Q: What does DD-RSH-CAM give for Mn replacing Hf (Mn_Hf) in HZO (P-1) (alloy with ordered site occupancies)?
A: The distance from the Mn atom to its nearest neighbour, O (charge -1) is 1.87 Å, the displacement of the Mn atom from the lattice site (charge -1) is 0.27 Å, the distance from the Mn atom to its nearest neighbour, O (charge -2) is 2.09 Å and the displacement of the Mn atom from the lattice site (charge -2) is 0.08 Å.

Task: estimate the RPBE//r2SCAN+rVV10 result for the reaction GeH4(g) → GeH3* + H* (dissociative adsorption; GeH3 goes to the In atom and H to the N atom) at two bonded surface atoms (bare In and bare N) on clean (10-10)-oriented InN surface (1.61 nm² surface cell) (remark: r2SCAN+rVV10 missed its lab check on barriers; the saddle may be that of another motion).
Answer: activation barrier (from an intermediate) 1.16 eV, transition-state energy (relative to the separated reactants) 0.33 eV and reverse barrier 2.33 eV

Task: estimate the PBEsol ΔSCF on r2SCAN+rVV10 geometries result for an O atom (in C9H22O4V; bonded to H and V; accepting 2 H bonds from O, donating an H bond to O) of the adsorbed product of the step O-H* + VO(OiPr)3 → O-V(OH)(OiPr)3* on α-cristobalite SiO2(101) with 4.9 single silanols per nm² (coverage 0.61 per nm²) (remark: not checked against measurements; the product may have lower forms).
Answer: core-level O 1s binding-energy shift (relative to O bonded to V in gaseous VO(OiPr)3) 0.55 eV

Task: estimate the DFT (r2SCAN) result for a Zn atom (bonded to 4 O; 3.71 Å from the defect) at an O vacancy (charge +2; the missing O was bonded to 2 In and 2 Zn; nearest metals In at 2.2 Å, Zn at 2.2 Å, In at 2.4 Å, Zn at 2.5 Å and Zn at 3.2 Å) in amorphous In-Zn oxide (In:Zn = 1:5) (remark: such values missed their lab check; a learned potential made the glass; the structure isn't a minimum in HSE06).
Answer: quadrupole coupling C_Q of ⁶⁷Zn 23.7 MHz and field-gradient asymmetry η 0.76

Q: What does r2SCAN ΔSCF give for an O atom (neighbours Ga at 1.81 Å (which has 5 O), Zn at 1.87 Å (5 O), Zn at 2.01 Å (4 O); 3.03 Å from the defect) at an O vacancy holding one H (charge +1; as H on metal; the missing O was bonded to 3 Ga; nearest metals Ga at 1.8 Å, Ga at 1.8 Å, Ga at 3.3 Å, Ga at 3.4 Å and Ga at 3.4 Å) in amorphous 1:3:2 indium-gallium-zinc oxide (remark: not checked against measurements; a learned potential made the glass; without the cell's charged background, about 0.2 eV higher per unit of positive charge)?
A: The core-level O 1s binding-energy shift (relative to its element's mean in the defect-free film) is -0.88 eV.

Task: estimate the rev-vdW-DF2 result for Pd2 supported on 4H-SiC(0001) with one H bonded to every surface Si atom (lowest energy found, reactions with the surface allowed) (remark: the same calculation in r2SCAN+rVV10 missed its lab check; it reacts with the surface, and a lower structure may well be missing).
Answer: binding energy per atom against isolated adatoms (positive if bound) 0.50 eV, energy per atom relative to the bulk metal 1.09 eV and binding energy per atom against free atoms (positive if bound) 2.94 eV

Q: What does DFT (r2SCAN) give for diffusion of the pair of substitutional S and a vacancy on Si sites along the (101) twin boundary in MnP-type NiSi (remark: not checked against measurements)?
A: The segregation energy from the same defect in bulk NiSi (negative if bound) is -0.19 eV.

Task: estimate the ωB97M-V//ωB97X-D3(BJ) result for the gas-phase dissociative ionization e⁻ + IrCp(vtms) → IrCp + SiMe3(vinyl)⁺ + 2 e⁻ (vtms: vinyltrimethylsilane) (remark: not checked against measurements).
Answer: thermochemical threshold energy at 0 K 12.47 eV

Task: estimate the hybrid DFT (HSE06) result for Ni on Ga's site in zinc-blende GaAs (F-43m) (in its lowest form at each charge) (remark: a charge isn't stable at this strain).
Answer: change in formation energy at a hydrostatic volume change of +1.5% (charge -2, Fermi level at the valence band top) 22 meV, change in formation energy at +2% biaxial strain in the (001) plane in the most favourable orientation (charge -2, Fermi level at the valence band top) -281 meV and change in formation energy at +1% strain under uniaxial stress along [110] in the most favourable orientation (charge -2, Fermi level at the valence band top) -70 meV

Task: estimate the RPBE result for boundary diffusion of Si along the Σ13 (510)[001] symmetric tilt GB in body-centered cubic W (remark: the same calculation in r2SCAN missed its lab check; may depend on the cell's width).
Answer: migration barrier of the pair of substitutional Si and a vacancy on W sites (along [001]) 2.18 eV and migration barrier of the Si interstitial or interstitialcy (along [1-50]) 4.90 eV

Task: estimate the DFT (PBEsol) result for the band of the O-Zn stretch of Zn bonded to two O (mixed with the In-O stretch of O bonded to Ga, In and Zn; one mode per cell) at the reacting site after the step O-H* + O-ZnEt* → (O)2Zn* + C2H6 (earlier: ZnEt2 binds at O-H and loses Et as C2H6) on InGaZnO4 (amorphous, surface OH: 6.9 nm⁻²) (cell area 1.2 nm²) (remark: such values missed their lab check in r2SCAN+rVV10; one small patch, and a learned potential made the glass; the product may have lower forms).
Answer: harmonic wavenumber 709 cm-1

Q: What does optB88-vdW//rev-vdW-DF2 give for the surface reaction Ir(hfac)(CO)2* -> Ir(hfac)(CO)* + CO* over the (211) facet of Ir precovered with 2.2 B per nm² (1.82 nm² cell, hfac: hexafluoroacetylacetonate) (remark: the same calculation in rev-vdW-DF2 missed its lab check on clean surfaces' barriers; it binds differently on the clean surface)?
A: The energy of the transition state less that on the clean surface, both relative to the gas is 0.93 eV.

Q: What does one-shot HSE06 on r2SCAN+rVV10 orbitals and geometries give for a free-standing (100) film of 6 cation layers cut from polar orthorhombic (Pca21) ZrO2 (polar axis c, 1×2 cell, bare, doped with 1 Nb for Zr and 1 N for O per 51 Å² cell, dopants in the outermost cation layer) (remark: not checked against measurements)?
A: The solution energy (taking up monoclinic NbON and giving off monoclinic ZrO2) is -0.192 eV per Nb.

Task: estimate the ωB97M-V//ωB97X-D3(BJ) result for the gas-phase formation of SnH2(CH3)2 and SiH3CH3 from SnH(CH3)3 and SiH4 via ligand exchange (remark: not checked against measurements).
Answer: activation enthalpy at 298 K (from separated reactants, singlet path) 255.6 kJ/mol

Task: estimate the DFT (r2SCAN) result for an O atom (bonded to 2 Ga and 1 Zn; 2.69 Å from the defect) at interstitial H (charge +1; as a hydroxyl; nearest metals Zn at 2.2 Å, Ga at 2.3 Å, Zn at 2.4 Å, Zn at 2.6 Å and Ga at 2.6 Å) in gallium zinc oxide (amorphous, 1 Ga per 1 Zn) (remark: not checked against measurements; a learned potential made the glass; without the cell's charged background, about 0.2 eV higher per unit of positive charge; with the core hole its sign may differ).
Answer: initial-state O 1s binding-energy shift (relative to its element's mean in the defect-free film) -0.24 eV and initial-state O 1s binding-energy shift (relative to the same atom without the defect) -0.05 eV

Q: What does optB88-vdW//rev-vdW-DF2 give for the dissociation of adsorbed Al(CH3)2Cl into adsorbed Al(CH3)2 and Cl on Al/Ir-terminated IrAl(110) at a preadsorbed Ir coverage of 15.6 nm⁻² (surface cell area 1.02 nm²) (remark: the same calculation in rev-vdW-DF2 missed its lab check on clean surfaces' barriers; the barrier may be far too high, as the path may not begin at the reactant's lowest pose; the clean surface's value is doubtful)?
A: The energy of the transition state less that on the clean surface, both relative to the gas is -0.77 eV.

Task: estimate the LAK ΔSCF on r2SCAN geometries result for a Ga atom (with a share of the trapped electrons; neighbours O at 1.83, 1.89 and 1.90 Å; nearest metal Zn at 2.58 Å; 1.59 Å from the defect) at an O vacancy (charge 0; the missing O was bonded to 1 Ga and 2 Zn; nearest metals Zn at 1.3 Å, Ga at 1.6 Å, Zn at 1.7 Å, Zn at 3.4 Å and Ga at 3.5 Å) in gallium zinc oxide (amorphous, 1 Ga per 2 Zn) (remark: not checked against measurements; a learned potential made the glass).
Answer: core-level Ga 2p binding-energy shift (relative to its element's mean in the defect-free film) -0.48 eV

Q: What does r2SCAN+rVV10 give for a ferroelectric Pca2_1 HfO2(001) film sandwiched between W(110) electrodes under short-circuit conditions (8 cation planes thick, bcc W strained to fit the film, abrupt single-domain model, polarization counted from cubic fluorite, with 1 O added for each outermost cation at its top interface, polarized away from the top interface, planes counted from the interface that the polarization points away from) (remark: not checked against measurements)?
A: The mean cation Bader charge in cation plane 1 is 2.64 e, the mean cation Bader charge in cation plane 2 is 2.66 e, the mean cation Bader charge in cation plane 3 is 2.65 e, the mean cation Bader charge in cation plane 4 is 2.66 e, the mean cation Bader charge in cation plane 5 is 2.66 e and the mean cation Bader charge in cation plane 6 is 2.66 e.

Task: estimate the HSEsol result for Li on Ga's site next to interstitial Li in wurtzite GaN (P63mc) (in its lowest form at each charge) (remark: not checked against measurements).
Answer: relaxation volume (charge +1, Fermi level at the valence band top) 6.9 Å³, relaxation volume (charge +1, Fermi level at the conduction band bottom) 12.7 Å³, slope of the formation energy with tensile biaxial strain in the (001) plane (charge +1, Fermi level at the valence band top) -190 meV/%, slope of the formation energy with tensile strain under uniaxial stress along [100] (charge +1, Fermi level at the valence band top, minimum over orientations) -70 meV/% and slope of the formation energy with tensile strain under uniaxial stress along [100] (charge +1, Fermi level at the valence band top, maximum over orientations) -60 meV/%

Q: What does r2SCAN + T-matrix and Boltzmann transport give for Mn replacing Ga (Mn_Ga) in monoclinic gallium(III) oxide (octahedral Ga site, charge state +1, 3 unpaired electrons, no free-carrier scattering, 1×10²⁰ cm⁻³, axes b < c < a) (remark: this method missed its lab check on dopants that give free carriers; the defect's scattering is probably a little low; leaves out scattering by the defect's spin or reorientation)?
A: The lattice thermal conductivity at 300 K (along a) is 13.8 W/(m K), the lattice thermal conductivity at 300 K (along b) is 22.0 W/(m K) and the lattice thermal conductivity at 300 K (perpendicular to a and b) is 17.7 W/(m K).

Task: estimate the binary-encounter-Bethe (BEB) theory on G0W0 levels//ωB97X-D3(BJ) result for gaseous TaFCl2 (name: dichlorofluorotantalum) (remark: not checked against measurements; a ground state's spin is unsure; spin-contaminated).
Answer: total electron-impact ionization cross section at 50 eV 12.1 Å², total electron-impact ionization cross section at 70 eV 12.7 Å², total electron-impact ionization cross section at 100 eV 12.3 Å², total electron-impact ionization cross section at 200 eV 9.78 Å², total electron-impact ionization cross section at 500 eV 5.77 Å² and total electron-impact ionization cross section at 1000 eV 3.51 Å²

Q: What does r2SCAN on r2SCAN+rVV10 geometries give for Cl-doped 2H-WS2 (P63/mmc) with 1% of S sites substituted (3.7×10²⁰ cm⁻³) (bulk layered material, dopants in the neutral charge state, periodically repeated, pristine-host r2SCAN+rVV10 cell, Cs (m) point symmetry at the dopant site, without SOC) (remark: not checked against measurements; another form is close in energy, and other methods may prefer it)?
A: The energy of the conduction valley at 0.25 of the way from K to H relative to the band edge (undoped host) is 0.169 eV and the change on doping in the energy of the conduction valley at 0.25 of the way from K to H relative to the band edge is 0.027 eV.

Task: estimate the r2SCAN-D4//ωB97X-D3(BJ) result for the gas-phase dissociation LaPhCl2 → LaPhCl + Cl (remark: not checked against measurements).
Answer: bond dissociation energy at 0 K 5.30 eV

Q: What does PBEsol ΔSCF on r2SCAN+rVV10 geometries give for a C atom (in C6H6N; bonded to H and 2 C; one of 4 alike) of the adsorbed product of the step OH* + aniline → NHPh* + H2O on hydroxylated monoclinic ZrO2(-111) surface (4.5 bridging OH/nm²) (adsorbed at an areal density of 0.75/nm²) (remark: not checked against measurements; the product may have lower forms)?
A: The core-level C 1s binding-energy shift (relative to C bonded to H and 2 C in gaseous aniline, C-C 1.39 to 1.40 Å) is -1.09 eV.